First-principles data

Within HSE, the (001) surface plane of Ni3Sn(PO4)4 in Pm (top layer O, then P, O, 2 O and Ni, from the bulk band edges) (remark: The electron affinity lies outside the usual range, so it may be wrong) is found to have an ionization potential of 10.76 eV.
Within HSE, the (11-20) surface of Na2TiF6 in P321 (ending in 2 Na over 2 F, from the bulk band edges) is found to have an ionization potential of 10.03 eV.
Within r²SCAN, the (10-10) surface of LaSiBO5 in P31 (ending in O (out of LaSiO) over O, LaSi and O, from the bulk band edges) is found to have an ionization potential of 7.51 eV.
The (001) surface of scheelite-type BaWO4 in I41/a (ending in 2 O over BaW, from the bulk band edges) was studied in HSE, where its ionization potential equals 8.11 eV.
The (11-1) surface plane of K3CaHP2O8 in C2/m (top layer half a plane of K, then O, from the bulk band edges) was studied in r²SCAN, where its ionization potential equals 5.05 eV.
Within r²SCAN, the (011) surface plane of RbH2PO3 (rubidium dihydrogen phosphite) in P2_1/c (top layer H, then H2O4, from the bulk band edges) is found to have an ionization potential of 6.86 eV.
The (001) surface of CuMg2InSe4 in Cm (ending in Mg over Se, from the bulk band edges) was studied in r²SCAN+rVV10, where its ionization potential equals 4.35 eV.
The (111) surface of GaTaO4 in C2/m (ending in O over TaO and Ga, from the bulk band edges) was studied in HSE, where its ionization potential equals 8.35 eV.
The (10-1) surface of SrMo3O6(PO4)2 in P21/m (ending in O over MoO3, from the bulk band edges) was studied in HSE, where its ionization potential equals 6.03 eV.
Within r²SCAN+rVV10, the (130) surface plane of HfSe3 (hafnium triselenide) in Cmcm (top layer Se, then Se (out of HfSe), Hf (out of HfSe), Se and Se, from the bulk band edges) is found to have an ionization potential of 5.24 eV.
Within HSE, the (011) surface of CoC8O4F4·4H2O in P-1 (ending in F over H, from the bulk band edges) is found to have an ionization potential of 6.99 eV.
The (-221) surface plane of Mg4TiN4 in P-1 (top layer Mg4TiN4, then Mg4TiN4, from the bulk band edges) was studied in HSE, where its ionization potential equals 4.62 eV.
The (10-12) surface plane of CdZnSe2 in P3m1 (top layer half a plane of Se, then Zn, from the bulk band edges) was studied in r²SCAN+rVV10, where its ionization potential equals 6.43 eV.
Within HSE, the (010) surface plane of Ba3Sc(CO3)F7 in Cmcm (top layer Sc, then 4 F and 2 Ba, from the bulk band edges) is found to have an ionization potential of 6.84 eV.
The (010) surface plane of Ni(BF4)F in C2/c (top layer 2 F, then B, from the bulk band edges) was studied in r²SCAN+U, where its ionization potential equals 8.99 eV.
Within r²SCAN+U, the (010) surface plane of C-type ferric metaphosphate (top layer FeO, then O, from the bulk band edges) is found to have an ionization potential of 9.50 eV.
The (10-1) surface plane of Ca5AgO6 in C2/m (top layer O, then Ca5AgO4, from the bulk band edges) was studied in r²SCAN, where its ionization potential equals 4.24 eV.
The (001) surface plane of MgNb2O6 (magnesium metaniobate) in P4_2/mnm (top layer half a plane of MgO2, then NbO2, from the bulk band edges) was studied in r²SCAN, where its ionization potential equals 5.91 eV.
The (10-10) surface plane of stronadelphite (strontium fluoroapatite) (top layer Sr, then O, from the bulk band edges) was studied in r²SCAN, where its ionization potential equals 6.05 eV.
Within r²SCAN, the (71-1) surface plane of Al4GeO8 in C2/m (top layer Al4GeO8, then Al4GeO8, from the bulk band edges) is found to have an ionization potential of 8.52 eV.
Within r²SCAN+U, the (310) surface plane of GeVO4 in I4_1md (top layer 2 O, then 2 O, GeV and 2 O, from the bulk band edges) is found to have an ionization potential of 7.15 eV.
Within r²SCAN, the (101) surface of Sr5Ga6O14 in P21/c (ending in half a plane of O over half a plane of O and O, from the bulk band edges) is found to have an ionization potential of 6.03 eV.
Within HSE, the (011) surface of HgC4N3H5Cl2 in P21/m (ending in H (out of NH2) over HCl (out of HCl2), 2 C (out of C3N), HgCNH (out of HgC2N2H2), CN (out of C3N), 2 Cl (out of HCl2), NH (out of NH2) and H, from the bulk band edges) is found to have an ionization potential of 6.37 eV.
Within r²SCAN+U, the (100) surface of Zn2VO(PO4)2 in I4cm (ending in half a plane of VO over O, from the bulk band edges) is found to have an ionization potential of 7.13 eV.
The (101) surface plane of Sr3Al2P4 in C2/c (top layer Al, then P, from the bulk band edges) was studied in r²SCAN, where its ionization potential equals 3.83 eV.
Within r²SCAN+U, the (010) surface of MnSc2TeO8 in Cmmm (ending in 2 O over MnSc2TeO4, from the bulk band edges) is found to have an ionization potential of 7.67 eV.
The (100) surface plane of BaGa2O3S in Imm2 (top layer Ba2O2, then Ga2S, from the bulk band edges) was studied in HSE, where its ionization potential equals 5.15 eV.
The (100) surface of C8H12Li2N2O13 in P21/m (ending in 2 H over H2O4, from the bulk band edges) was studied in HSE, where its ionization potential equals 8.23 eV.
The (10-1) surface plane of AgCrF4 in P2_1/c (top layer F, then F and AgCr, from the bulk band edges) was studied in HSE, where its ionization potential equals 7.53 eV.
The (111) surface plane of alpha-zinc pyrovanadate in C2/c (top layer O, then O, O and ZnV2O, from the bulk band edges) was studied in HSE, where its ionization potential equals 9.19 eV.
The (01-12) surface plane of BaNb2V2O11 in R-3m (top layer half a plane of O, then O, from the bulk band edges) was studied in HSE, where its ionization potential equals 9.86 eV.
The (100) surface of HgZnTe2 in Pmc21 (ending in HgTe over ZnTe, from the bulk band edges) was studied in HSE, where its ionization potential equals 5.25 eV.